Computed values

| crystal | symmetry | case | theory | remark | result |
|---|---|---|---|---|---|
| gas-phase dissociative electron attachment e⁻ + MgCp(SMe) → MgCp + SMe⁻ | - | - | ωB97M-V//ωB97X-D3(BJ) | not checked against measurements | thermochemical threshold E_th(0 K) 1.54 eV |
| pair of neutral P and Nb atoms in vacuum | - | lowest-energy state found, separate α and β spatial orbitals | scalar-relativistic CCSD(T) | less sure, as one determinant describes the pair poorly; unlike r2SCAN's | number of unpaired electrons (n_α − n_β) at r = 1.2 Å 2 |
| Si2N2O | Cmc21 | Al on Si's site next to a vacancy of O, charge 0, spin 1/2, about C1 symmetry, nucleus: Si with 1 O at 1.62 Å and 3 N at 1.72 to 1.74 Å, 3.02 Å from the atom with the most spin | r2SCAN on HSE06 geometries | this charge is never the stable one; the isotropic part lacks core polarization | Si-29 contact hyperfine constant -12.4 MHz; anisotropic ²⁹Si hyperfine constant b (A∥ = a + 2b) -1.36 MHz |
| Si(100)-(2×1):H, one H per surface dimer atom | - | reaction Si-H* + Ir(acac)3 → Si-Ir(acac)2* + Hacac (ligand exchange on a hydrogen-ended surface), cell cross-section 1.18 nm² parallel to the surface | r2SCAN+rVV10 | a structure isn't fully relaxed; crowded by its periodic images | ΔE_ZPE of the TS with respect to the separated reactants -0.05 eV |
| amorphous ternary oxide containing indium and gallium in a mole ratio of 3 to 1 | - | O atom (bonded to 4 In at 2.08 to 2.38 Å), defect-free, melt-quenched sample 3 | LAK on r2SCAN geometries | such values missed their lab check; a learned potential made the glass | electric quadrupole coupling constant C_Q of the O-17 nucleus 3.14 MHz |
| reaction MoH2Cp2* + H* → MoH2(Cp)* + CpH* on Mo(321) | - | - | harmonic transition-state theory on r2SCAN+rVV10//rev-vdW-DF2 | the same calculation in rev-vdW-DF2 missed its lab check on barriers; only an estimate, as no saddle converged | log₁₀(k_1/s⁻¹), forward step, per site with θ = 1 for each adsorbed reactant, T = 200 °C -6.6; log₁₀(k_1/s⁻¹), forward step, per site with θ = 1 for each adsorbed reactant, T = 300 °C -3.3; log₁₀(k_1/s⁻¹), forward step, per site with θ = 1 for each adsorbed reactant, T = 400 °C -1.0; log₁₀(k_−1/s⁻¹), reverse step, per site with θ = 1 for each reacting adsorbate, T = 300 °C -8.0 |
| RhAl(110)/SiO2(0001) coincidence interface (α-quartz, O-terminated), Al on Rh site | - | one antisite in an interface area of 1.25 nm², surface-cell ratio 10:6, relative rotation 0°, mismatch accommodated in SiO2 (0.9%, -1.1%) | GGA-PBEsol | the same calculation in r2SCAN missed its lab check; an idealized interface, with no sites tried inside the SiO2; the partner has distorted; the conductor would break within itself first; the fracture surfaces are metastable; the bare oxygen-rich face may have a lower form | ΔW_sep per antisite (Rice–Wang), antisite on the RhAl fracture surface, negative if embrittling 0.85 eV |
| β-Si3N4 | P63/m | As on N's site, charge 0, on the N site with 3 Si at 1.73 to 1.74 Å, atom: Si with 3 N at 1.72 to 1.75 Å and 1 As at 2.19 Å, 2.2 Å from the defect | PBEsol ΔSCF on r2SCAN geometries | such values missed their lab check; the frozen core may make Si's shifts 10 to 20% too large | Si 2p core-level shift relative to the perfect crystal -0.70 eV |
| H-covered Si(001)-2×1, strained by −1.5% in its plane | - | reaction Sn (second layer) + Si (top layer) → Sn (top layer) + Si (second layer) (direct exchange between the top two layers; the two bonded atoms swap places directly, with no adatom or vacancy to help), cell cross-section 2.29 nm² parallel to the surface | transition-state theory on HSE06-D3(BJ)//r2SCAN+rVV10 | not checked against measurements | decadic logarithm of the kinetic constant for passing over the barrier, k in s⁻¹, at 400 °C -9.6; decadic logarithm of the kinetic constant for passing over the barrier, k in s⁻¹, at 600 °C -4.2; decadic logarithm of the kinetic constant for passing over the barrier, k in s⁻¹, at 800 °C -0.8; decadic logarithm of the kinetic constant for passing over the barrier, k in s⁻¹, at 1000 °C 1.5 |
| dititanium nitride | P4_2/mnm | interstitial carbon (C_i) diffusion, host N pushed off its site and replaced by C in the relaxed initial state | PBEsol on rescaled r2SCAN geometries | not checked against measurements; the lowest interstitial has a host atom off its site, which may take a high barrier to reach; in the undisturbed crystal it would dissolve less, bind to vacancies much more strongly and perhaps move faster; reaching this path from the most stable site may cost more | diffusion barrier along [001] without ZPE correction 0.85 eV; ZPE-corrected migration barrier in the [001] direction (ZPE from r2SCAN) 0.82 eV |
| gaseous Rh(hfac)(cod) | - | name: (1,5-cyclooctadiene)(hexafluoroacetylacetonato)rhodium | PBE0-D3(BJ)//ωB97X-D3(BJ) | not checked against measurements | ionization energy without geometry relaxation 7.65 eV; adiabatic IP 7.46 eV; E(neutral) − E(anion) with both at the neutral equilibrium geometry 1.06 eV; adiabatic electron affinity EA_ad 1.50 eV; vertical detachment energy (VDE) of the anion 1.84 eV |
| WC | P-6m2 | Co migration by the vacancy mechanism, on C's site, paired with a vacancy of C | PBEsol on r2SCAN geometries | not checked against measurements | vacancy–solute binding energy, positive for attraction 0.93 eV |
| regular gallium-oxygen bond near the interface of amorphous Al2O3 on amorphous In3GaZn2O8 | - | 0.4 Å into the amorphous Al2O3 from interface 1, total charge 0, reaction: Ga-O + H2 → Ga-H + H-O | r²SCAN | one path at one site in one model; not checked against measurements | E_IS − E(site⁰) − E(H2, gas) 0.28 eV; transition-state energy, E_TS, with the bare neutral site and H2 in the gas phase as the energy zero 1.71 eV; formation energy of the final state from the neutral site and gas-phase H2 1.54 eV |
| PSG with a cation fraction P/(P + Si) of 1/9 (model Si32P4O74) | - | reaction P-O + HCl → P-Cl + H-O of one molecule with one P-O bond, for cleavage of one 1.6 Å bond selected for a low transition-state energy, where the attacked P has 4 O neighbors and the departing O has 2 P neighbors, with an P–O–P angle of 133° | r2SCAN+rVV10 | the glass is a bond-switching model | zero-point correction ΔE_ZPE for the intact molecule adjacent to the bond before reaction (vs. isolated molecule and pristine glass) 0.06 eV; zero-point energy correction to the reaction energy (relative to the free gas and the empty glass) 0.14 eV |
| a-Ta2O5 (4.7 OH/nm²) | - | dicarbonyl(cyclopentadienyl)(ethyl)ruthenium adsorbed, cell footprint 1.27 nm² | r2SCAN+rVV10 | one patch of a glass that a learned potential made; the slab has a lower form | change in the cell's dipole moment on adsorption (positive if its positive end points outward) -0.42 e Å; zero-point energy correction to the adsorption energy 0.04 eV; harmonic-limit adsorption entropy at 250 °C, 1 bar -199 J/(mol K) |
| gas-phase EI fragmentation AuCl(N2) + e⁻ → [Au(N2)]⁺ (rearrangement ion) + Cl + 2e⁻ | - | - | PBE0-D3(BJ)//ωB97X-D3(BJ) | not checked against measurements | thermochemical threshold E_th(0 K) 12.28 eV |